DFT results

We ran PBEsol+U on KLaTi<sub>2</sub>O<sub>6</sub> (C2/m) and found that its calculated bandgap is 3.83 eV.
When PdInAu<sub>2</sub>Sn<sub>2</sub> (R3m) is calculated with HSE06, the V/N is 22.5 A^3/atom.
We ran PBEsol on CaAl<sub>2</sub>Se<sub>3</sub>S (Ccc2) and found that its V/N is 23.6 A^3/atom.
We ran RS-DDH on Ba4SrAu2S7O (Cm) (+3% biaxial strain in the (100) plane) and found that its calculated bandgap is 1.44 eV.
When Mo<sub>2</sub>IrNi (Pmm2) is calculated with HISS (remark: without LO-TO splitting), the highest optical phonon frequency at Γ is 238 1/cm.
When SnGeSi<sub>4</sub> (I-4m2) ((001)-plane biaxial strain: -0.75%) is calculated with LDA, the calculated smallest direct gap is 0.201 eV.
When BaSO3 (P21/m) (on the lattice of BaSeO3) is calculated with r²SCAN, the average nearest-neighbor distance is 1.794 Å and the average nearest-neighbor distance at the 3-coordinate S site is 1.538 Å.
We ran LDA on RbLiWO<sub>4</sub> (I-4) (uniaxially strained by -1.2% along [001]) and found that its energy relative to the unstrained structure is 0.357 meV/atom and its uniaxial stress (tension positive) is -0.418 GPa.
When Ti<sub>3</sub>MgC (Pm-3m) (lattice parameters set to Ti<sub>3</sub>AlC values) is calculated with optB88-vdW, the electronic DOS in a window of about ±0.2 eV centered on the Fermi energy is 0.578 states/eV per atom.
When Ti<sub>4</sub>S<sub>2</sub>Se<sub>5</sub>Te (P3m1) is calculated with r²SCAN+D3(BJ), the electronic DOS in a window of about ±0.4 eV centered on the Fermi energy is 0.352 states/eV per atom.
We ran WC on BaSrAgBi (F-43m) (external pressure of 4 GPa) and found that its calculated bandgap is 0.00 eV.
When TaInSe<sub>2</sub> (P-6m2) is calculated with LDA, the V/N is 22.2 A^3/atom.
We ran r²SCAN on K<sub>3</sub>VO<sub>4</sub> (Imm2) and found that its hole effective mass (harmonic mean over directions) is 2.926 m_e.
We ran SOGGA on AuAlTe2 (I-42d) and found that its lowest optical phonon frequency at Γ (imaginary shown as negative) is 22.25 1/cm.
When Sc<sub>2</sub>GeTe (R-3m) is calculated with PET-MAD-S 1.6 (machine-learned potential), the lowest optical phonon frequency at Γ (imaginary shown as negative) is 111.2 1/cm.
We ran PBEsol on Hf<sub>3</sub>Ni<sub>6</sub>Zn<sub>2</sub>Ga (Immm) and found that its calculated bandgap is 0.00 eV.